Relaxed structures from a DFT study of an ordered monolayer of the phosphonic acid C11H23O3P (R-PO(OH)2 → RPO3H* + H*, R = undec-10-enyl, H* on a surface anion) on bare monoclinic HfO2(001)

They can include metastable forms, forms that only their symmetry keeps from distorting, and reference structures, such as a clean host or a free molecule. Many lattices were held, and may come from another functional. Learned potentials proposed many of the starting structures, and made any amorphous part.

A slab (11 C, 23 H, 8 Hf, 19 O and 1 P atoms), relaxed in rev-vdW-DF2 with the first 6 atoms held:
62
Lattice="5.0895 0 0 0 5.1842 0 0 0 48" pbc="T T F"
O 4.043 3.686 1
O 1.29 1.035 1.263
Hf 2.806 4.949 1.895
Hf 0.106 2.399 2.099
O 1.55 3.67 2.667
O 3.633 1.3 2.998
O 3.936 3.966 3.573
O 0.867 1.606 4.003
Hf 2.476 2.811 4.463
Hf 4.747 0.221 4.829
O 1.248 4.185 5.284
O 3.178 1.303 5.748
O 3.606 3.846 6.155
O 0.43 0.963 6.688
Hf 2.076 4.958 7.101
Hf 4.307 2.374 7.474
O 0.854 3.549 7.917
O 2.754 1.311 8.384
O 3.19 3.955 8.786
O 5.075 1.6 9.326
Hf 1.656 2.745 9.726
Hf 3.941 0.175 10.154
O 0.503 4.209 10.584
H 1.43 0.265 10.859
O 2.127 1.002 10.87
O 3.056 3.418 11.344
O 4.419 1.278 11.961
H 0.333 3.927 12.15
P 3.813 2.597 12.459
O 4.966 3.541 12.983
H 1.854 1.843 13.542
C 2.765 2.359 13.893
H 2.002 4.386 13.86
H 3.299 1.663 14.566
C 2.424 3.681 14.597
H 3.351 4.146 14.974
H 0.377 0.165 15.413
H 0.584 2.872 15.396
C 1.426 3.499 15.742
C 0.881 4.831 16.254
H 1.721 0.304 16.555
H 1.908 2.944 16.571
H 3.866 1.309 17.035
H 4.179 3.997 17.142
C 4.998 4.688 17.424
C 4.404 0.836 17.882
H 0.134 1.533 18.142
H 0.424 4.208 18.28
H 2.637 0.006 18.832
H 2.255 2.477 18.759
C 3.463 0.701 19.079
C 2.891 2.037 19.551
H 3.721 2.752 19.706
H 4.017 0.227 19.913
H 1.204 1.265 20.703
C 2.081 1.921 20.85
C 1.649 3.249 21.397
H 2.423 4.028 21.415
H 2.719 1.417 21.606
H 4.724 2.792 21.882
C 0.433 3.539 21.867
H 0.196 4.524 22.277

A slab (11 C, 23 H, 8 Hf, 19 O and 1 P atoms), relaxed in rev-vdW-DF2 with the first 6 atoms held:
62
Lattice="5.0895 0 0 0 5.1842 0 0 0 48" pbc="T T F"
O 4.043 3.686 1
O 1.29 1.035 1.263
Hf 2.806 4.949 1.895
Hf 0.106 2.399 2.099
O 1.55 3.67 2.667
O 3.633 1.3 2.998
O 3.935 3.965 3.576
O 0.871 1.602 3.998
Hf 2.474 2.812 4.465
Hf 4.748 0.224 4.827
O 1.24 4.178 5.294
O 3.181 1.305 5.745
O 3.601 3.851 6.161
O 0.44 0.979 6.675
Hf 2.071 4.963 7.107
Hf 4.307 2.375 7.471
O 0.838 3.573 7.944
O 2.755 1.32 8.376
O 3.186 3.951 8.796
O 0.006 1.572 9.306
Hf 1.649 2.741 9.735
Hf 3.969 0.154 10.153
O 0.495 4.179 10.636
H 1.458 0.245 10.891
O 2.156 0.979 10.867
O 3.041 3.417 11.354
O 4.478 1.316 11.929
H 0.28 3.932 12.317
P 3.768 2.569 12.462
O 4.853 3.54 13.1
H 1.676 1.904 13.249
C 2.613 2.146 13.775
H 3.41 0.15 13.969
H 2.424 3.054 14.376
C 3.052 0.952 14.635
H 2.158 0.557 15.15
H 4.98 1.789 15.197
H 0.028 4.532 15.573
C 4.132 1.26 15.674
C 4.639 5.166 16.345
H 3.729 1.959 16.434
H 3.775 4.581 16.717
H 1.338 0.889 17.178
H 1.669 3.584 17.172
C 0.526 0.207 17.498
C 1.131 4.081 18.005
H 0.012 0.724 18.333
H 0.314 3.388 18.285
H 3.312 2.499 18.874
H 2.88 4.961 18.939
C 2.071 4.25 19.196
C 2.673 2.928 19.671
H 1.859 2.197 19.831
H 1.512 4.718 20.03
H 4.349 3.736 20.814
C 3.486 3.062 20.966
H 3.187 0.95 21.537
C 3.944 1.745 21.519
H 2.841 3.557 21.722
C 0.075 1.485 21.995
H 0.856 2.25 22.01
H 0.333 0.508 22.412

A slab (11 C, 23 H, 8 Hf, 19 O and 1 P atoms), relaxed in rev-vdW-DF2 with the first 6 atoms held:
62
Lattice="5.0895 0 0 0 5.1842 0 0 0 48" pbc="T T F"
O 4.043 3.686 1
O 1.29 1.035 1.263
Hf 2.806 4.949 1.895
Hf 0.106 2.399 2.099
O 1.55 3.67 2.667
O 3.633 1.3 2.998
O 3.935 3.965 3.575
O 0.868 1.604 4
Hf 2.475 2.811 4.464
Hf 4.747 0.222 4.828
O 1.244 4.18 5.289
O 3.179 1.304 5.747
O 3.603 3.848 6.157
O 0.434 0.97 6.683
Hf 2.073 4.959 7.104
Hf 4.307 2.375 7.473
O 0.847 3.559 7.93
O 2.754 1.315 8.381
O 3.189 3.953 8.788
O 5.084 1.585 9.317
Hf 1.655 2.738 9.73
Hf 3.954 0.164 10.154
O 0.5 4.193 10.607
H 1.443 0.25 10.874
O 2.141 0.985 10.871
O 3.053 3.401 11.335
O 4.452 1.29 11.951
H 0.301 3.933 12.201
P 3.797 2.581 12.459
O 4.915 3.553 13.025
H 2.083 1.42 13.62
C 2.702 2.303 13.859
H 2.017 3.167 13.883
H 4.786 0.568 14.593
C 3.432 2.167 15.203
H 4.157 2.992 15.3
H 3.39 0.028 15.532
C 4.144 0.837 15.452
H 2.686 2.322 16.004
H 1.094 4.334 16.336
H 0.691 1.661 16.586
C 4.982 0.909 16.73
C 0.517 4.773 17.176
H 4.805 4.046 17.408
H 4.353 1.301 17.554
H 2.581 3.136 18.044
H 2.25 0.45 18.147
C 1.431 4.931 18.394
C 2.026 3.61 18.878
H 1.209 2.908 19.132
H 0.866 0.221 19.221
H 4.074 1.973 19.598
H 3.779 4.46 19.827
C 2.967 3.75 20.075
C 3.579 2.407 20.491
H 2.782 1.697 20.776
H 2.426 4.194 20.933
H 0.243 3.315 21.488
C 4.587 2.515 21.596
C 4.642 1.72 22.668
H 3.917 0.913 22.818
H 0.321 1.843 23.433

A slab (11 C, 23 H, 8 Hf, 19 O and 1 P atoms), relaxed in rev-vdW-DF2 with the first 6 atoms held:
62
Lattice="5.0895 0 0 0 5.1842 0 0 0 48" pbc="T T F"
O 4.043 3.686 1
O 1.29 1.035 1.263
Hf 2.806 4.949 1.895
Hf 0.106 2.399 2.099
O 1.55 3.67 2.667
O 3.633 1.3 2.998
O 3.929 3.965 3.584
O 0.881 1.586 3.983
Hf 2.468 2.808 4.468
Hf 4.743 0.232 4.826
O 1.214 4.148 5.314
O 3.198 1.321 5.736
O 3.593 3.869 6.182
O 0.476 1.015 6.65
Hf 2.041 4.936 7.116
Hf 4.33 2.389 7.474
O 0.798 3.638 8.027
O 2.842 1.219 8.374
O 3.184 3.838 8.84
O 0.108 1.608 9.267
Hf 1.622 2.741 9.925
Hf 3.989 0.152 9.971
O 0.81 4.585 10.581
H 1.453 0.114 10.884
O 2.652 1.265 10.926
O 3.466 3.901 11.498
O 0.403 2.308 11.779
H 2.897 1.578 12.463
P 4.364 3.073 12.484
O 3.395 2.059 13.22
H 0.355 5.004 13.347
C 4.965 4.124 13.815
H 3.019 4.999 14.171
H 0.669 3.562 14.341
C 3.835 4.551 14.763
H 3.41 3.657 15.25
H 4.86 1.183 15.353
C 4.275 0.372 15.828
H 2.439 1.488 15.796
C 3.069 0.974 16.548
H 4.953 5.067 16.555
H 2.443 0.159 16.961
H 4.103 2.734 17.285
H 1.626 3.143 17.451
C 3.416 1.954 17.668
C 2.171 2.614 18.26
H 3.974 1.427 18.467
H 1.478 1.828 18.617
H 3.148 4.381 19.049
H 0.652 4.757 19.114
C 2.452 3.594 19.398
C 1.179 4.241 19.941
H 2.979 3.073 20.222
H 0.488 3.456 20.301
H 2.154 0.818 20.713
H 4.694 1.245 20.788
C 1.441 0.052 21.079
C 0.192 0.726 21.559
H 1.941 4.724 21.919
C 4.835 0.726 22.817
H 3.911 1.236 23.098
H 0.294 0.218 23.615

A slab (22 C, 46 H, 24 Hf, 54 O and 2 P atoms), relaxed in rev-vdW-DF2 with the first 18 atoms held:
148
Lattice="-10.179 5.1842 0 -5.0895 -5.1842 0 0 0 48" pbc="T T F"
O -11.226 -1.498 1
O -6.136 -1.498 1
O -11.226 3.686 1
O -13.978 1.035 1.263
O -8.889 1.035 1.263
O -3.799 1.035 1.263
Hf -12.462 -0.235 1.895
Hf -7.373 -0.235 1.895
Hf -2.283 -0.235 1.895
Hf -4.983 -2.785 2.099
Hf -10.072 2.399 2.099
Hf -4.983 2.399 2.099
O -8.629 -1.515 2.667
O -3.539 -1.515 2.667
O -8.629 3.67 2.667
O -6.546 -3.885 2.998
O -11.635 1.299 2.998
O -6.546 1.299 2.998
O -11.323 -1.221 3.554
O -6.241 -1.218 3.583
O -11.341 3.971 3.573
O -4.234 -3.57 4.011
O -9.304 1.597 3.994
O -4.218 1.598 4.005
Hf -7.69 2.802 4.44
Hf -7.693 -2.385 4.476
Hf -2.617 -2.372 4.468
Hf -5.454 -4.954 4.828
Hf -10.513 0.213 4.819
Hf -5.411 0.207 4.841
O -8.937 4.191 5.239
O -8.921 -1.008 5.284
O -3.837 -1.007 5.313
O -12.095 1.289 5.741
O -6.992 1.289 5.744
O -7.017 -3.895 5.768
O -11.659 -1.359 6.101
O -6.557 -1.358 6.182
O -1.49 -1.351 6.151
O -4.676 -4.222 6.699
O -9.744 0.959 6.67
O -4.636 0.978 6.702
Hf -13.22 -0.252 7.038
Hf -8.076 -0.206 7.08
Hf -2.989 -0.216 7.137
Hf -10.983 2.354 7.463
Hf -5.873 2.379 7.453
Hf -5.812 -2.794 7.561
O -9.348 3.513 7.844
O -9.359 -1.561 7.935
O -4.21 -1.598 7.971
O -12.556 1.267 8.376
O -7.39 1.306 8.369
O -7.432 -3.846 8.468
O -12.125 -1.261 8.648
O -6.975 -1.186 8.8
O -1.838 -1.241 8.784
O -10.222 1.562 9.326
O -5.031 -3.542 9.401
O -5.088 1.649 9.355
Hf -8.509 -2.374 9.646
Hf -8.571 2.742 9.674
Hf -3.315 -2.444 9.823
Hf -11.494 0.139 9.994
Hf -1.001 0.09 10.24
Hf -6.268 0.26 10.206
O -9.656 4.156 10.534
O -9.707 -0.895 10.634
O -4.58 -0.918 10.648
H -8.799 0.289 10.798
O -8.102 1.027 10.814
O -12.664 1.303 10.984
O -2.915 1.354 11.138
O -7.095 3.428 11.156
H -4.016 -0.509 11.347
O -7.129 -1.607 11.375
O -2.187 -1.282 11.389
H -9.868 -1.162 11.685
O -5.735 -3.795 12.022
O -5.909 1.306 12.022
H -11.938 3.236 11.959
P -7.04 -2.999 12.096
P -6.438 2.713 12.423
H -9.442 2.277 12.522
O -10.382 -1.572 12.9
H -4.027 0.754 13.335
H -11.765 1.638 13.43
H -8.877 0.885 13.459
C -9.025 1.979 13.499
C -7.687 2.691 13.727
C -7.664 -2.895 13.775
H -8.328 -2.018 13.815
H -7.866 3.769 13.901
C -3.366 1.028 14.172
H -2.683 0.175 14.335
H -6.797 -2.714 14.435
H -4.005 -4.047 14.537
C -11.351 1.548 14.455
H -10.259 3.426 14.518
H -5.905 0.151 14.591
H -11.127 0.471 14.578
C -10.048 2.34 14.578
H -7.188 2.305 14.634
H -2.537 -2.164 15.276
H -4.74 2.257 15.281
C -4.254 1.27 15.397
C -5.346 0.207 15.546
C -13.638 1.066 15.499
C -12.407 1.975 15.475
H -8.05 -0.254 15.624
H -13.294 0.016 15.575
H -9.613 2.17 15.583
H -4.889 -0.792 15.686
H -1.031 0.244 15.932
H -3.646 1.335 16.319
H -11.95 1.987 16.484
H -4.865 -2.837 16.558
H -10.339 -0.678 16.557
C -7.6 -0.342 16.634
C -4.401 -3.837 16.672
C -6.325 0.502 16.687
H -6.608 1.573 16.65
C -5.491 -4.894 16.842
H -7.348 -1.414 16.761
H -10.109 4.478 16.935
H -12.74 -1.027 17.439
H -3.031 -0.691 17.454
H -8.872 1.144 17.547
H -3.806 -3.793 17.605
C -9.942 -0.734 17.59
C -8.643 0.068 17.676
H -5.823 0.367 17.664
H -9.737 -1.803 17.783
H -6.888 -3.678 17.962
C -1.288 0.528 18.074
C -2.306 -0.556 18.268
C -12.309 -0.988 18.449
H -11.199 0.837 18.369
C -11.016 -0.239 18.57
H -8.212 -0.028 18.691
H -5.741 -4.58 18.974
C -2.363 -1.373 19.323
H -8.804 3.057 19.285
H -3.117 -2.16 19.399
C -7.863 3.587 19.448
H -10.642 -0.304 19.608
H -1.658 -1.279 20.154
H -7.469 3.594 20.468

A slab (22 C, 46 H, 24 Hf, 54 O and 2 P atoms), relaxed in rev-vdW-DF2 with the first 18 atoms held:
148
Lattice="-10.179 5.1842 0 -5.0895 -5.1842 0 0 0 48" pbc="T T F"
O -11.226 -1.498 1
O -6.136 -1.498 1
O -11.226 3.686 1
O -13.978 1.035 1.263
O -8.889 1.035 1.263
O -3.799 1.035 1.263
Hf -12.462 -0.235 1.895
Hf -7.373 -0.235 1.895
Hf -2.283 -0.235 1.895
Hf -4.983 -2.785 2.099
Hf -10.072 2.399 2.099
Hf -4.983 2.399 2.099
O -8.629 -1.515 2.667
O -3.539 -1.515 2.667
O -8.629 3.67 2.667
O -6.546 -3.885 2.998
O -11.635 1.299 2.998
O -6.546 1.299 2.998
O -11.319 -1.204 3.549
O -6.243 -1.233 3.578
O -11.323 3.967 3.559
O -4.208 -3.588 3.983
O -9.327 1.641 4.028
O -4.256 1.631 4.069
Hf -2.598 -2.381 4.443
Hf -7.683 2.81 4.446
Hf -7.709 -2.368 4.493
Hf -5.421 -4.962 4.821
Hf -10.512 0.22 4.814
Hf -5.45 0.182 4.858
O -8.876 -0.903 5.241
O -3.819 -1.009 5.267
O -8.909 4.184 5.279
O -12.066 1.315 5.725
O -7.004 -3.898 5.778
O -7.011 1.315 5.761
O -11.62 -1.338 6.089
O -1.447 -1.333 6.131
O -6.576 -1.361 6.169
O -4.61 -4.193 6.636
O -4.763 0.765 6.775
O -9.797 0.892 6.804
Hf -13.107 -0.146 7.036
Hf -3.018 -0.258 7.094
Hf -8.185 -0.32 7.178
Hf -5.899 2.333 7.399
Hf -5.848 -2.837 7.484
Hf -10.86 2.482 7.488
O -9.119 -2.059 7.58
O -4.17 -1.708 7.917
O -9.256 3.691 7.946
O -12.365 1.332 8.392
O -7.44 1.26 8.403
O -7.398 -3.967 8.478
O -11.958 -1.195 8.641
O -1.83 -1.269 8.71
O -6.85 -1.354 8.793
O -4.926 -3.669 9.259
O -5.233 1.757 9.375
O -9.211 -0.574 9.528
O -10.122 1.961 9.476
Hf -8.583 -2.47 9.646
Hf -3.418 -2.41 9.789
Hf -8.403 3.004 9.798
Hf -11.055 0.258 9.879
Hf -0.999 0.043 10.016
Hf -6.423 0.23 9.974
O -4.403 -0.532 10.275
O -9.517 4.37 10.694
O -7.042 -3.475 11.026
O -12.605 1.262 10.952
O -7.793 1.371 11.063
O -11.785 -1.414 11.185
H -4.099 -0.414 11.202
O -2.159 -1.249 11.279
H -13.243 0.692 11.433
H -8.529 0.832 11.477
O -6.703 -1.068 11.64
O -9.439 -2.356 11.675
O -4.704 -2.732 11.762
O -10.099 0.138 11.943
H -11.895 3.283 11.855
P -6.195 -2.495 11.97
P -10.516 -1.346 12.123
H -1.605 0.194 12.952
H -6.116 1.367 13.366
C -6.708 -2.939 13.638
H -7.624 2.237 13.614
H -7.774 -2.655 13.68
C -10.954 -1.707 13.832
C -6.538 -4.445 13.895
H -2.686 -1.73 13.876
C -6.594 2.138 13.999
H -5.503 -4.659 14.21
H -11.563 -0.865 14.205
H -6.159 -2.318 14.367
H -10.004 -1.695 14.399
H -3.465 0.492 14.639
H -7.31 -0.289 14.736
H -13.682 1.275 14.823
C -2.408 -1.378 14.887
C -2.442 0.151 14.9
H -11.549 3.461 15.06
C -6.617 1.629 15.441
H -8.566 0.693 15.489
C -7.504 0.391 15.587
H -4.378 -1.715 15.711
H -5.584 1.386 15.756
C -13.442 1.616 15.85
H -9.393 4.226 15.802
C -3.336 -2.041 15.902
H -2.239 0.533 15.919
H -12.4 1.297 16.042
H -6.969 2.422 16.127
H -8.169 -2.203 16.158
H -5.234 -3.932 16.665
H -10.292 1.991 16.755
C -9.196 4.595 16.828
C -4.189 -4.249 16.855
H -3.098 -1.696 16.926
C -7.298 -0.366 16.898
H -6.25 -0.719 16.954
C -8.241 -1.56 17.056
H -9.289 -1.202 17.087
H -13.257 -0.91 17.076
H -1.024 -0.901 17.549
H -3.794 0.972 17.534
H -7.432 0.326 17.752
C -10.15 2.435 17.751
C -10.182 3.933 17.803
H -3.943 -3.889 17.872
H -6.908 -2.776 18.242
C -7.952 -2.408 18.294
C -3.812 1.588 18.452
H -4.852 1.954 18.551
H -9.946 0.541 18.691
C -9.956 1.628 18.798
H -9.978 4.276 18.833
H -8.003 -1.773 19.2
H -2.426 0.334 19.562
H -2.981 -2.041 19.73
C -3.464 0.701 19.656
C -4.031 -1.745 19.827
C -4.397 -0.461 19.814
H -9.805 2.029 19.805
H -4.762 -2.547 19.944
H -5.462 -0.21 19.911
H -3.498 1.326 20.571

A slab (22 C, 46 H, 24 Hf, 54 O and 2 P atoms), relaxed in rev-vdW-DF2 with the first 18 atoms held:
148
Lattice="-10.179 5.1842 0 -5.0895 -5.1842 0 0 0 48" pbc="T T F"
O -11.226 -1.498 1
O -6.136 -1.498 1
O -11.226 3.686 1
O -13.978 1.035 1.263
O -8.889 1.035 1.263
O -3.799 1.035 1.263
Hf -12.462 -0.235 1.895
Hf -7.373 -0.235 1.895
Hf -2.283 -0.235 1.895
Hf -4.983 -2.785 2.099
Hf -10.072 2.399 2.099
Hf -4.983 2.399 2.099
O -8.629 -1.515 2.667
O -3.539 -1.515 2.667
O -8.629 3.67 2.667
O -6.546 -3.885 2.998
O -11.635 1.299 2.998
O -6.546 1.299 2.998
O -11.333 -1.209 3.568
O -6.236 -1.22 3.56
O -11.331 3.965 3.576
O -4.224 -3.577 4.008
O -9.325 1.616 4.021
O -4.224 1.61 4.007
Hf -7.694 -2.377 4.449
Hf -2.6 -2.386 4.47
Hf -7.696 2.806 4.458
Hf -5.419 -4.974 4.83
Hf -10.542 0.227 4.84
Hf -5.419 0.207 4.825
O -8.926 -0.981 5.246
O -3.81 -0.989 5.265
O -8.922 4.184 5.277
O -7.002 1.285 5.746
O -7 -3.893 5.754
O -12.114 1.289 5.769
O -11.663 -1.36 6.129
O -6.562 -1.359 6.12
O -1.458 -1.368 6.172
O -4.658 -4.235 6.695
O -9.786 0.94 6.739
O -4.653 0.935 6.692
Hf -13.186 -0.233 7.097
Hf -8.119 -0.245 7.055
Hf -2.971 -0.21 7.078
Hf -5.861 -2.814 7.467
Hf -5.885 2.346 7.457
Hf -10.933 2.394 7.569
O -9.337 -1.666 7.843
O -4.209 -1.629 7.861
O -9.297 3.542 7.93
O -7.377 -3.895 8.415
O -7.466 1.269 8.381
O -12.495 1.254 8.476
O -12.026 -1.278 8.714
O -7.028 -1.256 8.699
O -1.879 -1.208 8.791
O -5.041 -3.526 9.33
O -5.152 1.643 9.343
O -10.164 1.692 9.501
Hf -8.627 -2.34 9.725
Hf -3.483 -2.267 9.705
Hf -8.416 2.72 9.795
Hf -6.353 0.149 10.036
Hf -11.344 0.108 10.061
Hf -1.232 0.322 10.162
O -9.739 -0.92 10.516
O -4.609 -0.843 10.481
O -9.67 4.332 10.558
H -3.707 0.373 10.853
O -3.041 1.151 10.881
O -7.562 1.351 11.005
O -12.569 1.535 11.192
O -7.126 -1.615 11.297
O -12.415 -1.232 11.32
H -14.251 -0.488 11.316
O -2.088 -1.281 11.398
H -6.836 3.292 11.847
O -5.734 -3.721 11.883
H -9.918 1.954 12.307
P -12.248 2.643 12.32
P -6.461 -2.476 12.44
H -8.607 -3.29 13.103
C -10.615 2.377 13.055
O -5.449 -1.58 13.223
H -4.466 -1.946 13.261
H -10.279 -0.399 13.337
H -10.243 3.39 13.298
O -3.11 -2.51 13.401
H -11.998 0.035 13.44
C -7.713 -2.951 13.647
H -1.62 0.339 13.938
C -11.047 0.047 14.003
H -7.975 -2.043 14.218
C -10.667 1.494 14.312
H -7.408 2.887 14.302
H -5.695 2.433 14.361
C -7.189 -4.07 14.562
H -3.931 -0.002 14.671
H -9.677 1.531 14.802
C -6.505 2.913 14.946
H -11.394 1.924 15.022
H -6.4 -3.676 15.227
C -11.223 -0.816 15.25
C -3.205 0.443 15.376
H -7.913 0.479 15.367
H -6.185 0.148 15.503
H -4.138 -2.108 15.785
H -1.838 -1.179 15.779
H -10.297 -0.794 15.857
H -12.011 -0.367 15.886
C -7.035 0.62 16.028
H -3.761 1.194 15.967
C -6.765 2.113 16.222
C -2.657 -0.647 16.302
H -14.336 0.761 16.54
H -6.676 -2.011 16.617
H -8.437 -1.803 16.703
C -3.711 -1.676 16.709
H -7.616 2.57 16.76
H -5.892 2.228 16.894
C -7.493 -1.598 17.24
H -4.543 -1.167 17.232
H -2.204 -0.18 17.196
H -12.352 2.067 17.23
H -9.592 3.624 17.321
C -7.275 -0.084 17.366
C -4.095 -4.038 17.578
C -3.177 -2.814 17.586
H -5.125 -3.734 17.848
H -8.143 0.367 17.881
H -6.403 0.097 18.025
H -12.772 -0.247 18.29
C -9.615 3.952 18.382
C -13.825 0.02 18.509
H -4.304 1.936 18.463
H -3.032 -2.457 18.624
C -7.498 -2.297 18.565
H -10.667 4.204 18.6
C -8.481 -3.067 19.04
H -6.605 -2.138 19.185
H -8.107 2.564 19.212
C -9.174 2.821 19.26
H -13.839 0.373 19.557
H -3.327 1.642 20.021
C -9.969 2.124 20.077
H -11.036 2.349 20.16
H -9.587 1.304 20.689

A slab (22 C, 46 H, 24 Hf, 54 O and 2 P atoms), relaxed in rev-vdW-DF2 with the first 18 atoms held:
148
Lattice="-10.179 5.1842 0 -5.0895 -5.1842 0 0 0 48" pbc="T T F"
O -11.226 -1.498 1
O -6.136 -1.498 1
O -11.226 3.686 1
O -13.978 1.035 1.263
O -8.889 1.035 1.263
O -3.799 1.035 1.263
Hf -12.462 -0.235 1.895
Hf -7.373 -0.235 1.895
Hf -2.283 -0.235 1.895
Hf -4.983 -2.785 2.099
Hf -10.072 2.399 2.099
Hf -4.983 2.399 2.099
O -8.629 -1.515 2.667
O -3.539 -1.515 2.667
O -8.629 3.67 2.667
O -6.546 -3.885 2.998
O -11.635 1.299 2.998
O -6.546 1.299 2.998
O -11.337 -1.223 3.592
O -6.252 -1.223 3.591
O -11.333 3.968 3.573
O -4.218 -3.586 3.995
O -9.306 1.608 3.997
O -4.214 1.595 3.983
Hf -7.71 -2.379 4.473
Hf -2.611 -2.378 4.459
Hf -7.719 2.826 4.481
Hf -5.437 -4.954 4.83
Hf -10.512 0.224 4.823
Hf -5.439 0.236 4.819
O -8.93 -1.006 5.299
O -3.871 -1.026 5.293
O -8.933 4.199 5.306
O -7.006 -3.877 5.739
O -12.067 1.296 5.718
O -6.988 1.324 5.743
O -1.495 -1.344 6.145
O -11.67 -1.307 6.212
O -6.581 -1.323 6.218
O -4.626 1.01 6.634
O -4.674 -4.197 6.688
O -9.719 0.983 6.671
Hf -13.201 -0.189 7.137
Hf -8.121 -0.226 7.128
Hf -3.031 -0.239 7.077
Hf -5.854 -2.786 7.515
Hf -10.963 2.36 7.467
Hf -5.834 2.391 7.459
O -9.305 -1.621 7.935
O -9.337 3.586 7.938
O -4.286 -1.557 7.993
O -12.632 1.454 8.238
O -7.378 -3.934 8.373
O -7.377 1.304 8.38
O -1.9 -1.248 8.745
O -6.962 -1.281 8.968
O -12.049 -1.172 8.983
O -5.004 1.538 9.228
O -10.213 1.563 9.324
O -5.045 -3.6 9.371
Hf -3.37 -2.503 9.701
Hf -8.478 -2.535 9.772
Hf -8.594 2.803 9.759
Hf -1.184 0.157 10.047
Hf -6.323 0.374 10.114
Hf -11.014 0.029 10.445
O -9.382 -1.066 10.718
O -4.707 -1.025 10.715
O -9.653 4.278 10.692
H -13.683 0.269 10.822
O -12.979 0.997 10.835
O -7.868 1.339 10.903
O -7.474 -3.804 11.001
O -2.063 -1.688 11.303
H -4.237 -0.585 11.456
O -11.813 -1.456 11.815
O -5.465 1.411 11.827
O -10.719 1.485 12.016
H -9.894 4.076 12.286
P -11.493 2.732 12.47
P -6.148 2.537 12.635
H -7.995 1.549 12.839
O -10.469 3.776 13.079
H -9.474 -1.262 13.362
H -3.557 1.516 13.361
O -7.352 1.929 13.497
H -13.081 1.39 13.614
H -3.283 -2.057 13.743
C -10.029 -2.084 13.849
C -12.646 2.385 13.815
C -3.975 1.979 14.271
H -10.38 1.164 14.433
H -6.491 -4.226 14.488
H -7.384 -1.888 14.631
H -10.574 -1.654 14.707
H -4.536 1.189 14.805
C -7.906 -2.72 15.144
C -11.959 2.453 15.189
H -11.514 3.454 15.306
C -6.913 -3.847 15.439
C -10.874 1.387 15.395
H -8.359 0.455 15.524
H -11.341 0.438 15.721
H -5.181 -2.635 15.929
H -14.445 0.26 15.913
H -2.374 0.486 15.887
H -12.735 2.364 15.967
H -9.341 2.758 16.011
H -8.29 -2.303 16.095
C -5.783 -3.444 16.387
H -6.096 -0.138 16.407
C -9.789 1.816 16.382
C -8.69 0.767 16.532
C -4.872 -4.608 16.786
H -7.059 2.157 16.802
H -9.103 -0.136 17.023
H -0.407 -0.297 17.054
H -3.817 -0.75 17.204
H -6.223 -3 17.301
C -7.47 1.261 17.308
H -12.547 -0.463 17.419
C -6.379 0.199 17.424
H -10.235 2.051 17.369
H -4.703 1.554 17.667
H -3.389 -3.357 17.765
H -6.795 -0.693 17.932
C -14.137 0.9 17.968
C -4.061 -0.441 18.242
C -5.127 0.661 18.167
C -13.156 -0.22 18.31
H -7.773 1.594 18.32
H -2.348 0.912 18.578
H -8.626 4.043 18.558
H -4.48 -1.333 18.739
H -4.584 -4.061 18.855
C -2.802 -0.021 18.935
H -5.394 0.981 19.191
H -11.686 1.084 19.243
C -12.22 0.143 19.473
H -9.441 0.176 19.527
C -11.228 -0.937 19.781
C -9.901 -0.79 19.76
C -2.209 -0.687 19.931
H -9.226 -1.619 19.983
H -6.561 3.263 20.022
H -2.629 -1.619 20.322
H -1.288 -0.328 20.394
H -12.84 0.343 20.37
